Computed values

Within DFT-r2SCAN, Tl4SbPBi2 [I-4] is found to have a theoretical energy band gap of 0.0 eV.

Within DFT-r2SCAN, Hf2SiC [P63/mmc] is found to have a crystal density of 10.67 g/cm3, a mean distance to the closest neighbouring atom of 2.406 Å, an a-axis length of 3.269 Å, a unit cell dimension c of 13.36 Å and a mean distance d_avg of the 6 nearest atoms from the C site of 2.275 Å.

K2CsSbO4 [I-4] was studied in PBEsol+D3, where its cell volume per atom equals 22 A^3/atom.

PbSn3Te2Se2 [Cmmm] was studied in MACE-MPA-0 (machine-learned potential), where its Debye temperature derived from elastic moduli equals 183.8 K.

cadmium mercury zinc sulfide (Cd2Hg2ZnS5) [Cm] was studied in DFT-r2SCAN, where its theoretical lowest direct band-gap energy E_dir equals 0.857 eV.

RuRh3Al4 [Pmmm] was studied in SevenNet-l3i5 (machine-learned potential), where its isotropic shear modulus μ (Hill approximation) equals 68.09 GPa, its modulus of elasticity (Hill average) equals 183.9 GPa, its ν_H equals 0.350, its polycrystalline P-wave velocity equals 6.097 km s⁻¹, its polycrystalline shear wave velocity equals 2.925 km s⁻¹ and its Debye temperature derived from elastic moduli equals 411.2 K.

Within DFT-PBEsol, CaLaCoCu intermetallic [Amm2] (with the lattice vectors of CaLaIrCu) (remark: without LO-TO splitting) is found to have a highest-frequency Γ mode without LO–TO splitting of 179 cm⁻¹.

Within DFT-r2SCAN, InAl3P3Sb [Pmm2] (+1.5% equibiaxial strain in (001)) is found to have a cell volume per atom of 24 A^3/atom.

Nb2Cu intermetallic [P21/m] was studied in DFT-r2SCAN, where its crystal density equals 8.713 g/cm3, its mean distance to the closest neighbouring atom equals 2.681 Å, its a-axis length equals 2.693 Å, its lattice parameter b equals 4.501 Å, its unit cell dimension c equals 7.867 Å and its ∠(a, c) of the conventional cell equals 94.50 deg.

hafnium chromium nitride (Hf2CrN3) [Immm] (+1.5% equibiaxial strain in (001)) was studied in DFT-r2SCAN, where its cell volume per atom equals 11 A^3/atom.

Within DFT-HSE06, Sc2Pd4ZnGa intermetallic [P4/mmm] is found to have a theoretical energy band gap of 0.0 eV.

Sr2Li2SSeF2 [P4mm] was studied in DFT-PBEsol (remark: without LO-TO splitting), where its highest-frequency Γ mode without LO–TO splitting equals 445 cm⁻¹.

Within optB86b-vdW, barium copper sulfide (Ba2Cu3S5) [Cmmm] (+3% biaxial strain in (001), no Poisson relaxation) is found to have an average DOS within approximately ±0.2 eV of the Fermi level of 0.380 states/eV per atom.

Within HISS, francium lead chloride (Fr2PbCl4) [I4/mmm] is found to have a theoretical lowest direct band-gap energy E_dir of 3.660 eV, a directional harmonic mean hole mass ⟨1/m_h*⟩⁻¹ of 0.339 m₀, an isotropic shear modulus μ (Hill approximation) of 7.16 GPa, a modulus of elasticity (Hill average) of 18.91 GPa, an elastic constant C11 of 40.59 GPa and an elastic constant C12 of 4.75 GPa.

Within DFT-PBEsol, Hf2ZrC2N [I4mm] is found to have a bulk resistivity at room temperature of 13 μΩ cm.

Within MACE-MPA-0 (machine-learned potential), Cu2HgSnSeTe3 [Cm] is found to have a cell volume per atom of 30 A^3/atom.